Simulation summary

## 3C-silicon carbide, Bᵢ defect, charge +3, no free-carrier scattering, 1e20 defects/cm³
PBEsol (partly with r2SCAN force constants) + T-matrix and Boltzmann transport results
remark: the same calculation in r2SCAN missed its lab check on dopants that give free carriers; the defect's scattering is probably a little low
average phonon-defect scattering rate at 2 THz: 0.029 ns⁻¹
average phonon-defect scattering rate at 3 THz: 0.18 ns⁻¹
average phonon-defect scattering rate at 4 THz: 0.71 ns⁻¹
average phonon-defect scattering rate at 6 THz: 6.5 ns⁻¹
average phonon-defect scattering rate at 8 THz: 68 ns⁻¹
average phonon-defect scattering rate at 12 THz: 180 ns⁻¹